Q: What does PBE give for La4 O4 S3 Te1 (Cm, No. 8)?
A: The energy of mixing from LaSO and LaTeO in the Cmce structure is 5.350 meV/atom.